Calculated properties

Crystal & Space group & System & Functional & Computed E_gap [eV] \\
\hline
Fe4CoGa5 & P4/mmm & +2% biaxial strain in the (001) plane & PBEsol & 0.00 \\
ClCr2IS2 & No. 25 & - & SCAN+rVV10 & 1.06 \\
Pb2CdSnTe4 & Fmmm & - & HSE06 & 0.17 \\
Be4CdS2Se3 & No. 119 & - & HSE06 & 3.04 \\